Task: estimate the rVV10 result for HfRe₃S₆Te₂ (No. 156).
Answer: V/N 21.1 Å³ per atom

In experiments on MnNi3 (Pm-3m), the ordered moment is 3.2 μB (for Mn, ordered alloy).
Q: What does LDA give for L12 MnNi₃?
A: The average DOS within approximately ±0.2 eV of the Fermi level is 1.317 states/eV per atom, the ⟨vF⟩ is 2.090 10⁵ m/s, the spin polarisation near the Fermi level is 28.26 % and the largest local spin magnetic moment μ_spin is 2.696 Bohr magnetons.

Task: estimate the r2SCAN result for PbSnSeS (No. 12).
Answer: V/N 27.0 Å³ per atom

Task: estimate the PBEsol+SOC result for NbReSeTe₃ (No. 156) (remark: doubtful: a missing or small moment may come from starting with too little spin, or none).
Answer: largest local spin magnetic moment μ_spin 0.149 Bohr magnetons